Task: estimate the HSEsol+SOC result for LiYTe2 [I41/amd].
Answer: computed Eg^dir 1.097 eV, hole effective mass (harmonic mean over directions) 0.257 m_e, shear modulus (VRH average) 26.57 GPa, E_VRH 65.70 GPa, C11 113.8 GPa and C12 20.19 GPa

Q: What does HSEsol give for hexagonal-diamond Ge?
A: The computed Eg^dir is 0.351 eV.